Formula, Space group, Theory, Result
C23H27BrO4, P1, r2SCAN+rVV10, nearest neighbours (C–H) 1.08 Å; nearest neighbours (C–O) 1.21 Å; nearest neighbours (C–C) 1.34 Å; nearest neighbours (C–Br) 1.90 Å
triclinic C10H11AuIN3, P-1, r2SCAN+rVV10, nearest neighbours (C–H) 1.08 Å; nearest neighbours (C–N) 1.30 Å; nearest neighbours (C–C) 1.39 Å; nearest neighbours (Au–C) 2.02 Å; nearest neighbours (Au–I) 2.58 Å
Cs2PtP2, Cmcm, r2SCAN+rVV10, nearest neighbours (P–P) 2.18 Å; nearest neighbours (Pt–P) 2.40 Å; nearest neighbours (Cs–Pt) 3.50 Å; nearest neighbours (Cs–P) 3.54 Å
FrMnSe2, C2/c, r2SCAN+rVV10, nearest neighbours (Mn–Se) 2.39 Å; nearest neighbours (Fr–Se) 3.74 Å
tetragonal InPt2Ti2, P4/mbm, r²SCAN, nearest neighbours (Ti–Pt) 2.64 Å; nearest neighbours (Pt–In) 2.89 Å
orthorhombic BeSiO3, Ibam, r²SCAN, nearest neighbours (Si–O) 1.62 Å; nearest neighbours (Be–O) 1.64 Å
orthorhombic Sn3BaS4, Cmcm, r2SCAN+rVV10, nearest neighbours (Sn–S) 2.56 Å; nearest neighbours (Ba–S) 3.11 Å
trigonal Np2Se, P-3m1, r²SCAN, nearest neighbours (Np–Np) 2.46 Å; nearest neighbours (Np–Se) 2.90 Å
rhombohedral Nb6MnK2Cl18, R-3, r2SCAN+U, nearest neighbours (Nb–Cl) 2.46 Å; nearest neighbours (Mn–Cl) 2.59 Å; nearest neighbours (K–Cl) 3.46 Å
monoclinic Y6C2TeSe3, C2/m, r²SCAN, nearest neighbours (Y–C) 2.44 Å; nearest neighbours (Y–Se) 2.76 Å; nearest neighbours (Y–Te) 2.96 Å
monoclinic Rb2H3PO8Se, Pc, r²SCAN, nearest neighbours (H–O) 1.02 Å; nearest neighbours (P–O) 1.48 Å; nearest neighbours (Se–O) 1.63 Å; nearest neighbours (Rb–O) 2.87 Å
GaBr2F, Pnna, r2SCAN+rVV10, nearest neighbours (Ga–F) 1.89 Å; nearest neighbours (Ga–Br) 2.25 Å
triclinic C8H15N5O8, P-1, r2SCAN+rVV10, nearest neighbours (H–N) 1.01 Å; nearest neighbours (H–O) 1.05 Å; nearest neighbours (C–H) 1.09 Å; nearest neighbours (C–O) 1.22 Å
Li5Zr3S8, R-3m, r²SCAN, nearest neighbours (Zr–S) 2.57 Å; nearest neighbours (Li–S) 2.61 Å
triclinic Nb3Ca13Si8O36, P1, r²SCAN, nearest neighbours (Si–O) 1.59 Å; nearest neighbours (Nb–O) 1.86 Å; nearest neighbours (Ca–O) 2.19 Å
monoclinic TlNaRb2F6, C2/m, r²SCAN, nearest neighbours (Tl–F) 2.16 Å; nearest neighbours (Na–F) 2.24 Å; nearest neighbours (Rb–F) 2.93 Å
monoclinic CrCuKF6, P2_1/c, r2SCAN+U, nearest neighbours (Cu–F) 1.88 Å; nearest neighbours (Cr–F) 1.89 Å; nearest neighbours (K–F) 2.79 Å
rhombohedral BiIn2Te, R-3m, r2SCAN+rVV10, nearest neighbours (In–Bi) 3.08 Å; nearest neighbours (In–Te) 3.12 Å
LaYMg6, R-3m, r²SCAN, nearest neighbours (Mg–Mg) 3.14 Å; nearest neighbours (Y–Mg) 3.15 Å; nearest neighbours (La–Mg) 3.23 Å
monoclinic Au2AsP2, C2/m, r²SCAN, nearest neighbours (P–P) 2.20 Å; nearest neighbours (Au–P) 2.35 Å; nearest neighbours (As–P) 2.36 Å
orthorhombic BiPd5Sc6, Immm, r²SCAN, nearest neighbours (Sc–Pd) 2.77 Å; nearest neighbours (Sc–Bi) 2.98 Å
Mn4CrS8, R-3m, r²SCAN, nearest neighbours (Mn–S) 2.38 Å; nearest neighbours (Cr–S) 2.43 Å
orthorhombic BaSeO3, Pnma, r²SCAN, nearest neighbours (Se–O) 1.70 Å; nearest neighbours (Ba–O) 2.79 Å
tetragonal Pt5WV4, P4/mmm, r²SCAN, nearest neighbours (Pt–Pt) 2.71 Å; nearest neighbours (V–Pt) 2.71 Å; nearest neighbours (V–V) 2.71 Å; nearest neighbours (W–W) 2.71 Å
tetragonal MoSi, P4/nmm, r²SCAN, nearest neighbours (Mo–Si) 2.57 Å
tetragonal NiCaGe, P4/nmm, r²SCAN, nearest neighbours (Ni–Ge) 2.41 Å; nearest neighbours (Ca–Ni) 2.97 Å
Fe3Mo5N8, C2/m, r²SCAN, nearest neighbours (Mo–N) 2.08 Å; nearest neighbours (Fe–N) 2.14 Å
tetragonal Mn2KCs2Cl7, I4/mmm, r2SCAN+U+rVV10, nearest neighbours (Mn–Cl) 2.50 Å; nearest neighbours (Cs–Cl) 3.46 Å; nearest neighbours (K–Cl) 3.49 Å
C7H17EuO11, P-1, r2SCAN+rVV10, nearest neighbours (H–O) 0.98 Å; nearest neighbours (H–C) 1.09 Å; nearest neighbours (C–O) 1.25 Å; nearest neighbours (Eu–O) 2.32 Å
NaCaTaO4, Cmcm, r²SCAN, nearest neighbours (Ta–O) 1.83 Å; nearest neighbours (Na–O) 2.24 Å; nearest neighbours (Ca–O) 2.31 Å
monoclinic Y4BCl5, C2/m, r2SCAN+rVV10, nearest neighbours (Y–B) 2.47 Å; nearest neighbours (Y–Cl) 2.72 Å
monoclinic PtSr2BaO6, P2_1/c, r²SCAN, nearest neighbours (Pt–O) 1.95 Å; nearest neighbours (Sr–O) 2.48 Å; nearest neighbours (Ba–O) 2.51 Å